## rhombohedral InAlTe3 (R3m), 2D sheet, 1 layer
HSE06+D3(BJ) results
computed band gap: 0.00 eV

## Fr2AsOF5 (I4mm), (100) surface, 12.7 Å film
PBEsol results
remark: doubtful: the cell isn't fully relaxed
computed band gap: 3.19 eV

## trigonal Ba3Se2Po (10-10) surface (P-3m1), 16.4 Å film
HISS+SOC results
computed band gap: 1.80 eV

## monoclinic Bi3AsS3 (010) surface (P2_1/m), 10.3 Å film
r2SCAN+D3(BJ) results
remark: doubtful
computed band gap: 0.21 eV

## tetragonal Sc5Pd4Zn (110) surface (P4/mmm), 6.9 Å film
HSE06 results
computed band gap: 0.00 eV

## Ra2GeO4 (I4/mmm), (001) surface, 13.3 Å film
HISS results
computed band gap: 3.50 eV

## trigonal LaYCu2O4 (11-20) surface (P-3m1), 5.5 Å film
HSE06 results
computed band gap: 3.09 eV

## cubic Hf6Zr2N (Fm-3m)
optB88-vdW results
computed band gap: 0.00 eV